DFT results

* rhombohedral intermetallic WRuCoAl9 in R3: PET-OMat-S (machine-learned potential) (remark: without LO-TO splitting) highest Γ-point phonon frequency 422 cm⁻¹
* tetragonal intermetallic Zr2PtNi3In2 in P-4m2: BLYP D(E) averaged from about 0.2 eV below to about 0.2 eV above EF 0.782 states/eV per atom
* hexagonal intermetallic Pt2Sn3 in P63/mmc: DFT (LDA) D(E) averaged from about 0.2 eV below to about 0.2 eV above EF 0.351 states/eV per atom
* orthorhombic intermetallic Fe3Co in Immm: BEEF-vdW (remark: doubtful: it includes the strain energy of another functional's geometry) formation energy from the elements -0.06 eV/atom
* Ru2Ni in C2/m: SevenNet-0 (machine-learned potential) cell volume per atom 13.0 Å³ per atom
* orthorhombic intermetallic FeGaIn in Pmmm: rMS-RPBEl D(E) averaged from about 0.2 eV below to about 0.2 eV above EF 0.554 states/eV per atom, mean magnitude of the group velocity on the Fermi surface 4.558 10⁵ m/s, electron spin polarization in an energy window around EF -6.83 %, largest single-site spin moment (m_max) 1.623 μ_B
* SrCaTeO5 in P1: DFT-PBEsol cell volume per atom 15.8 Å³ per atom
* tetragonal intermetallic UFeGa5 in P4/mmm: mBEEF (remark: doubtful) D(E) averaged from about 0.2 eV below to about 0.2 eV above EF 0.759 states/eV per atom, electron spin polarization in an energy window around EF 29.54 %, largest single-site spin moment (m_max) 2.007 μ_B
* orthorhombic BrF3Sn in Pmmn: GLLB-SC calculated bandgap energy 4.19 eV
* PtReS4 in C2/m: r2SCAN+rVV10 mean distance between the rhenium site and the 6 closest atoms 2.388 Å
* triclinic KO4Se in P-1, +2.25% uniaxial strain along [100]: hybrid DFT (HSE06) calculated direct band gap 5.699 eV, E_strained − E_unstrained 0.324 meV/atom, σ (uniaxial, tension positive) 0.366 GPa
* tetragonal intermetallic Fe2Ni12GaSn in I4/mmm: DFT (r2SCAN) (remark: doubtful: it includes the strain energy of another functional's geometry) formation energy from the elements -0.15 eV/atom